Simulation summary

| compound | space group | case | functional | remark | Fermi contact hyperfine parameter a of ¹¹⁵In [MHz] | ¹¹⁵In dipolar hyperfine coupling T (A∥ = A$_{iso}$ + 2T) [MHz] |
|---|---|---|---|---|---|---|
| Ga1 In1 O4 Zn1 | P2/m, #10 | complex of N substituting for O and N substituting for O (N$_{O}$–N$_{O}$), Ga and Zn ordered in rows, charge +3, spin 1/2, on the O site with 2 Ga and 2 Zn at a mean 1.99 Å and the O site with 1 Ga and 3 In at a mean 2.15 Å, about Cs symmetry, nucleus: In with 5 O at 2.09 to 2.19 Å, 2.96 Å from the atom with the most spin, mean of 2 alike | r2SCAN on HSE06 geometries | the isotropic part lacks core polarization | 15.6 | 2.40 |
| bixbyite In$_{2}$O$_{3}$ | Ia$\bar{3}$, #206 | S substituting for O (S$_{O}$), charge +1, spin 1/2, about C1 symmetry, nucleus: In with 5 O at 2.08 to 2.34 Å and 1 S at 2.36 Å, 2.36 Å from the atom with the most spin | PBEsol on HSE06 geometries | this charge is never the stable one; the isotropic part lacks core polarization | -28.0 | 3.49 |